DFT results

SrPbSe2 (R-3m, no. 166), (11-20) facet, 6.5 Å slab by DFT (LDA) -> ionization potential 3.93 eV
BaCaZn (P4/nmm, no. 129), (110) facet, 10.9 Å slab by r²SCAN+SOC -> density of states N(E) averaged over approximately EF ± 0.2 eV 1.000 states/eV per atom
Cu3SbSe4 (I-42m), Te substituting for Sb, 1 in 4 by DFT (LDA) (remark: doubtful: it includes the strain energy of another functional's geometry) -> substitution energy E_sub 0.88 eV
beta-GaSe (P63/mmc), Ge substituting for Se, 1 in 16 by DFT-r2SCAN (remark: doubtful: it includes the strain energy of another functional's geometry) -> substitution energy E_sub 2.87 eV
TaGeSb, (100) film, about 7 Å thick (on the ordered crystal's own axes) by mBEEF -> WF 4.53 eV
FeBi2O6 (P42/mnm, no. 136), antimony substitutional on bismuth, 1-in-8 replacement by DFT-r2SCAN -> density of states N(E) averaged over approximately EF ± 0.4 eV 0.292 states/eV per atom, electron spin polarization in an energy window around EF 23.26 %, total magnetic moment per cell 12.52 μ_B, maximum spin magnetic moment on a single atom 3.269 μ_B
RbGaPH (P3m1, no. 156) by PET-MAD-S 1.6 (machine-learned potential) -> lowest zone-center optical phonon frequency (negative if imaginary) 88.53 cm^-1
CeRuSn (C2/m) by PET-OMat-S (machine-learned potential) -> average volume per atom 23.0 Å3/atom